DFT results

Within PET-OMAD-S (machine-learned potential), a neutral Pb-on-Sn antisite (next to 6 Te) in Sn2PbSeTe2 in P3m1 (24-atom supercell, referenced to the pure elements) is found to have a ΔE_f of -0.13 eV.

A neutral Ge-on-Si antisite (site 3 of 4) in GeSi2N4 in Pm (28-atom supercell, referenced to the pure elements) was studied in PET-OMat-S+D3(BJ) (machine-learned potential), where its ΔE_f equals 2.38 eV.

A neutral vacancy on the Zn sublattice (site 5 of 7) in HgZn7S6Se2 in Cm (32-atom supercell, referenced to the pure elements) was studied in DFT-PBE, where its ΔE_f equals 3.34 eV.

Within DFT-PBEsol, a neutral Ge vacancy (site 1 of 2) in Ge2Sb2Te5 in Cm (36-atom cell, from the pure elements) is found to have a ΔE_f of 0.75 eV.

Within AM05, a neutral O vacancy (next to 2 Sn) in Ba2ZrSnO6 in P4/mmm (30-atom cell, from the pure elements) (remark: doubtful: it includes the strain energy of another functional's geometry) is found to have a ΔE_f of 4.09 eV.

Within WC, a neutral Ni-on-Al antisite (next to 8 Al and 4 Ni) in NiAl5 in P2/m (36-atom cell, Al-rich) (remark: doubtful: it includes the strain energy of another functional's geometry) is found to have a ΔE_f of -0.18 eV.

A neutral O vacancy (next to 2 Hf and 1 Zr) in HfZrO4 in P21/c (36-atom cell, from the pure elements) was studied in DFT (LDA), where its ΔE_f equals 7.53 eV.

A neutral Th vacancy in ThRhAl in P31m (27-atom cell, from the pure elements) was studied in PET-MAD-S 1.6 (machine-learned potential), where its ΔE_f equals 3.78 eV.

A neutral vacancy on the Se sublattice (site 5 of 5) in TeSe5 in P1 (Te-rich limit, 30-atom supercell) was studied in DFT-PBE (remark: doubtful: it includes the strain energy of another functional's geometry), where its ΔE_f equals 0.71 eV.

Within DFT (LDA), a neutral Sr vacancy in BaSr2P2O8 in R-3m (26-atom cell, from the pure elements) (remark: doubtful: it includes the strain energy of another functional's geometry) is found to have a ΔE_f of 10.10 eV.

Within revPBE+D3(BJ), a neutral vacancy on the Mg sublattice in MgCd2O3 in P-3m1 (24-atom supercell, referenced to the pure elements) (remark: doubtful: it includes the strain energy of another functional's geometry) is found to have a ΔE_f of 8.21 eV.

A neutral vacancy on the As sublattice (site 1 of 6) in GaAl5As6 in P3m1 (36-atom supercell, referenced to the pure elements) was studied in MACE-MPA-0 (machine-learned potential), where its ΔE_f equals 3.54 eV.

Within PET-OMat-S (machine-learned potential), a neutral Sc interstitial in ScInAl2N4 in Pm (32-atom cell, from the pure elements) is found to have a ΔE_f of 2.46 eV.

A neutral native Ag interstitial in NaLiAg2Cl4 in Pmm2 (32-atom supercell, referenced to the pure elements) was studied in PBE+D3(BJ) (remark: doubtful: it includes the strain energy of another functional's geometry), where its ΔE_f equals 2.42 eV.

A neutral vacancy on the Sb sublattice (next to 4 In) in In3Ga2As3Sb2 in Cm (30-atom supercell, referenced to the pure elements) was studied in DFT (LDA) (remark: doubtful: it includes the strain energy of another functional's geometry), where its ΔE_f equals 1.84 eV.

Within DFT-PBEsol, a neutral vacancy on the Ru sublattice (site 2 of 2) in Ru3IrO8 in C2/m (24-atom supercell, referenced to the pure elements) is found to have a ΔE_f of 4.00 eV.